{"formula": "GaN(10-10), with one NH2 on each top Ga and one H on each top N", "case": "Ga atom (in C2H6Ga; bonded to 2 C, and to 2 N of the surface) of the adsorbed product of the step N-H* + GaMe3 → N-GaMe2* + CH4, coverage 1.01 per nm²", "xc": "r²SCAN on r²SCAN+rVV10 geometries", "remark": "the product may have lower forms", "ground-state q_Bader(Ga) [e]": 1.41, "QTAIM charge of Ga in the presence of the core hole, including the hole's charge [e]": 1.69, "adsorbate's uptake of Bader electrons in response to core ionisation (overstates the charge transfer)": 0.35}